When SrNi2Sb2 in I4/mmm (spin polarisation off) is calculated with r2SCAN+rVV10, the density is 7.11 g/cm³, the cohesive energy is 4.04 eV/atom and the states at Fermi level is 0.457 per eV per atom.
When Ca3MoO6 in R-3 is calculated with r2SCAN+rVV10, the density is 3.79 g/cm³, the energy above competing phases is 5 meV/atom and the cohesive energy is 5.96 eV/atom.
We ran DFT (r2SCAN) on calcite-type ScBO3 and found that its density is 3.44 g/cm³, its energy above competing phases is -18 meV/atom and its cohesive energy is 7.02 eV/atom. As measured, it has a density of 3.45 g/cm³ (calcite type).
We ran r2SCAN+rVV10 on NaLi2ScBr6 in C2 and found that its density is 3.57 g/cm³, its energy above competing phases is 4 meV/atom and its cohesive energy is 3.57 eV/atom.
When KLaSiS4 in P21 is calculated with DFT (r2SCAN), the density is 3.02 g/cm³, the energy above competing phases is -49 meV/atom and the cohesive energy is 4.74 eV/atom. Measurements on KLaSiS4 (monoclinic) find a density of 3.127 g/cm³ (single crystal, from X-ray cell).
We ran r2SCAN+rVV10 on TlAgSe in Pnma and found that its density is 8.96 g/cm³, its energy above competing phases is -16 meV/atom and its cohesive energy is 3.03 eV/atom. As measured, TlAgSe (Pnma) has a density of 8.93 g/cm³ (TiNiSi type, X-ray diffraction).
We ran DFT (r2SCAN) on Cr7Tc in R-3m and found that its density is 7.43 g/cm³, its energy above competing phases is 44 meV/atom, its cohesive energy is 3.79 eV/atom and its states at Fermi level is 0.39 per eV per atom.
We ran DFT (r2SCAN) on Y2Ge2O7 in C2/m and found that its density is 4.64 g/cm³, its energy above competing phases is 32 meV/atom and its cohesive energy is 6.06 eV/atom.
We ran r2SCAN+U on Nd8YCr7O24 in P-1 and found that its density is 6.89 g/cm³ and its energy above competing phases is 34 meV/atom.
We ran r2SCAN+rVV10 on Sr2AuP in P21/m and found that its density is 6.09 g/cm³, its energy above competing phases is 35 meV/atom and its cohesive energy is 3.86 eV/atom.
When ZrTiMo in I4mm is calculated with DFT (r2SCAN), the density is 7.04 g/cm³, the energy above competing phases is 92 meV/atom, the cohesive energy is 5.32 eV/atom and the states at Fermi level is 1.01 per eV per atom.
We ran DFT (r2SCAN) on Ag2CdSiSe2S2 in C2 and found that its density is 5.03 g/cm³, its energy above competing phases is 33 meV/atom and its cohesive energy is 3.30 eV/atom.
When Ga2Si2O7 in C2/c is calculated with DFT (r2SCAN), the density is 4.21 g/cm³, the energy above competing phases is 27 meV/atom and the cohesive energy is 5.74 eV/atom.
We ran DFT (r2SCAN) on Ag2GaBO4 in I-4 and found that its density is 6.65 g/cm³, its energy above competing phases is 77 meV/atom and its cohesive energy is 4.74 eV/atom.
When Ga2SnTe in I-42d is calculated with DFT (r2SCAN), the density is 5.35 g/cm³, the energy above competing phases is 36 meV/atom and the cohesive energy is 2.99 eV/atom.
When tau-MnAl is calculated with DFT (r2SCAN), the density is 4.87 g/cm³, the energy above competing phases is -67 meV/atom and the states at Fermi level is 0.36 per eV per atom. In experiments on MnAl (τ (L1_0), P4/mmm), the density is 5.2 g/cm³.
When Ag24CdSn7 in Imm2 is calculated with DFT (r2SCAN), the density is 9.80 g/cm³, the energy above competing phases is 16 meV/atom, the cohesive energy is 2.89 eV/atom and the states at Fermi level is 0.27 per eV per atom.
We ran DFT-PBEsol on Ti2InN MAX phase and found that its density is 6.66 g/cm³, its energy above competing phases is -68 meV/atom and its states at Fermi level is 0.58 per eV per atom. As measured, Ti2InN (P63/mmc) has a density of 6.54 g/cm³ (theoretical density from lattice parameters).
We ran DFT (r2SCAN) on HfOS in P213 and found that its density is 8.23 g/cm³, its energy above competing phases is -3 meV/atom and its cohesive energy is 6.88 eV/atom.
We ran r2SCAN+U on TiMo7(P2O7)8 in P-1 and found that its density is 3.38 g/cm³ and its energy above competing phases is 5 meV/atom.
We ran DFT (r2SCAN) on Pt5InGe in P4/mmm and found that its density is 16.88 g/cm³, its energy above competing phases is -13 meV/atom, its cohesive energy is 5.39 eV/atom and its states at Fermi level is 0.43 per eV per atom.
We ran rev-vdW-DF2 on Ga8ZrGe3Br32 in C2/m and found that its density is 4.01 g/cm³ and its energy above competing phases is 49 meV/atom.
We ran DFT (r2SCAN) on Gd6FeSb2 in P-62m and found that its density is 8.15 g/cm³, its energy above competing phases is -11 meV/atom, its cohesive energy is 4.45 eV/atom and its states at Fermi level is 0.69 per eV per atom.
We ran DFT (r2SCAN) on LiPd6Pt in Fm-3m and found that its density is 11.95 g/cm³, its energy above competing phases is -8 meV/atom, its cohesive energy is 4.18 eV/atom and its states at Fermi level is 1.33 per eV per atom.